Simulation summary

Formula, Space group, Case, Functional, Remark, Calculated electronic band gap [eV]
Ba2PoMnO6 (110), "Fm-3m, No. 225", 8.7 Å thick film, r2SCAN, not the ground state, 0.00
AuFeF6, "P-1, No. 2", -, HSE06, -, 2.29
CdHgSSe, P3m1, -, HSE06, -, 0.70
Nb2WMo4 (100), "Fmm2, No. 42", 4.7 Å thick film, HSE06, -, 0.00
YRh2Ga2 (100), "P4/nmm, No. 129", 8.4 Å thick film, r2SCAN+SOC, -, 0.00
Bi4SnSiO10, "Cm, No. 8", -, HSE06, -, 3.66
Fr2Na3I5 (010), "C2/m, No. 12", 7.4 Å thick film, HSE06, -, 3.67
Co2Sn3 (0001), "P6_3/mmc, No. 194", 18.9 Å thick film, r2SCAN, -, 0.00